First-principles data

r2SCAN+U predicts that Fe2TaO5 (space group P-1) has a calculated density of 6.82 g/cm³ and an E_hull (compound itself excluded from the hull) of 51 meV/atom.

r2SCAN+U gives clinopyroxene CoGeO3 a net magnetic moment μ of 0.00 μB/atom.